Q: What does DFT-r2SCAN give for a Ga atom (bonded to 4 O; 3.81 Å from the defect) at interstitial H (charge +1; as a hydroxyl; nearest metals Zn at 2.3 Å, Zn at 2.4 Å, Ga at 2.5 Å, Ga at 2.8 Å and In at 3.2 Å) in amorphous InGaZnO4 (cooled at 270 K/ps) (remark: such values missed their lab check; a learned potential made the glass)?
A: The ⁷¹Ga quadrupole coupling constant (C_Q) is -8.9 MHz and the quadrupole asymmetry parameter η is 0.27.